Calculated properties

Substitutional Nb on the Ga site in zinc-blende GaP was studied in DD-RSH-CAM (remark: less sure for a partly filled d or f shell), where its transition level above valence band (+1/0) equals 0.57 eV, its transition level below conduction band (+1/0) equals 1.74 eV, its transition level above valence band (0/-1) equals 2.17 eV and its transition level below conduction band (0/-1) equals 0.15 eV.

Within RPBE, RhSi (P2<sub>1</sub>3) (B20 structure, in shear on (001) along [100], other stresses relaxed) (remark: the same calculation in r2SCAN missed its lab check) is found to have an ideal shear strength (first peak of the true stress) of 10.8 GPa.

Within LDA, polar orthorhombic (Pca21) Hf0.5Zr0.5O2 with Ca on 3.12% of the cation sites and W on 3.12% of the cation sites (stress-free, one quasi-random Hf15Zr15CaWO64 cell) (remark: not checked against measurements) is found to have a mean optical permittivity of 5.38.

An O atom (bonded to 3 Ga at 1.84 to 1.90 Å) in In-Ga-O in the amorphous phase (In:Ga at. ratio 1:1) (defect-free, quenched sample 5) was studied in r2SCAN with semicore states (remark: such values missed their lab check; a learned potential made the glass), where its quadrupole coupling C_Q of ¹⁷O equals 5.65 MHz.

Within PBE0-D3(BJ)/SMD//B3LYP-D4, the aqueous oxidation of the Ge-Ge bond of Ge(OH)2F-GeH3 (a cluster model of germanium) by H2O2 (3 further explicit waters, etchant at 1 mol/L, multistep oxidation) (remark: this method missed its lab check; in ωB97M-V/SMD it lies below a neighboring minimum, so is no barrier from that side) is found to have a Gibbs energy of the first transition state relative to the separated reactants (Ge-O forms and H transfer, 25 °C) of 44.9 kJ/mol.

gaseous TiCl3(SMe) (name: trichloro(methanethiolato)titanium) was studied in G0W0@ωB97X-D3(BJ)//ωB97X-D3(BJ) (remark: not checked against measurements), where its binding energy of occupied level 1 (counted from the highest, with levels of like energy grouped) equals 10.0 eV, its binding energy of occupied level 2 (counted from the highest, with levels of like energy grouped) equals 11.1 eV, its binding energy of occupied level 3 (counted from the highest, with levels of like energy grouped) equals 11.7 eV, its binding energy of occupied level 4 (counted from the highest, with levels of like energy grouped) equals 12.1 eV, its binding energy of occupied level 5 (counted from the highest, with levels of like energy grouped) equals 12.7 eV and its binding energy of occupied level 6 (counted from the highest, with levels of like energy grouped) equals 13.2 eV.

Within r2SCAN-D4//ωB97X-D3(BJ), an intermediate of the gas-phase ligand exchange Rh(acac)(cod) + AlH(CH3)2 → RhH(cod) + Al(acac)(CH3)2 (singlet, with both the old and the new bonds; acac: acetylacetonate, cod: 1,5-cyclooctadiene) (remark: not checked against measurements) is found to have an enthalpy at 298 K relative to the separated reactants of -144.4 kJ/mol.

a germanium vacancy near the interface of HfO<sub>2</sub>/SiO<sub>2</sub> on Si<sub>0.75</sub>Ge<sub>0.25</sub>(001) coherently strained to Si (4.5 Å into the Si0.75Ge0.25 from interface 4, the lower (001) face of Si0.75Ge0.25 against SiO2, at a site bonded to 1 Ge + 3 Si) was studied in HISS (remark: one site in one model; a nearby site is lower; a lower state of another sort isn't counted; not converged with the cell's size; the same calculation in HSE06 missed its lab check), where its transition level above valence band of Si0.75Ge0.25 (+1/0) equals 0.40 eV, its transition level above valence band of Si0.75Ge0.25 (0/-1) equals 0.63 eV and its transition level above valence band of Si0.75Ge0.25 (-1/-2) equals 0.91 eV.

Within LAK on r2SCAN geometries, a Zn atom (bonded to 5 O; 3.38 Å from the defect) at an O vacancy (charge +2; the missing O was bonded to 2 Ga and 1 Zn; nearest metals Ga at 2.0 Å, Zn at 2.5 Å, Zn at 3.1 Å, Ga at 3.2 Å and Zn at 3.4 Å) in a-In–Ga–Zn–O with cation ratio In:Ga:Zn = 1:3:6 (remark: such values missed their lab check; a learned potential made the glass; includes a lasting rearrangement of the glass) is found to have a quadrupole coupling C_Q of ⁶⁷Zn of -17.6 MHz.

An O atom (bonded to 1 In, 1 Ga and 1 Zn; 2.60 Å from the defect) at an O vacancy with one H 3.7 Å away (charge -1; as H on metal; the missing O was bonded to 1 In, 1 Ga and 2 Zn; the metals nearest to the vacant site are Ga at 1.2 Å, Ga at 1.7 Å, Ga at 2.8 Å, Zn at 3.0 Å and In at 3.3 Å) in amorphous InGaZnO4 (cooled at 3 K/ps) was studied in r²SCAN (remark: not checked against measurements; a learned potential made the glass; it may ionize in a larger cell; metals trap two of the electrons, and in HSE06 such forms are almost never as stable as charge +1; without the cell's charged background, about 0.2 eV higher per unit of positive charge; with the core hole its sign may differ), where its initial-state O 1s binding-energy shift (relative to its element's mean in the defect-free film) equals -0.26 eV and its initial-state O 1s binding-energy shift (relative to the same atom without the defect) equals 0.01 eV.

Within r²SCAN, C at the Σ19 (116) symmetric tilt grain boundary about [1-10] in bcc W (one solute atom per 0.62 nm²) (remark: not checked against measurements; the host has moments that may be an artifact) is found to have a free-surface segregation energy from an interstitial site in bulk W (negative if bound) (solute left where the cleavage finds it) of -3.10 eV.

Within HSE06 (relaxed in HSE06), a substitutional chlorine impurity (Cl_O) in amorphous In-Ga-Zn-O of composition In:Ga:Zn = 3:1:1 (at an O site originally bonded to Zn at 1.96 Å, Zn at 2.06 Å, In at 2.08 Å, Zn at 2.14 Å) (remark: a learned potential made the glass; not checked against measurements; one site in one model) is found to have a Fermi level, counted upwards from the conduction band minimum, at which the ion takes two electrons and parts into a neutral O vacancy and a distant ion (charge +1) of 0.75 eV.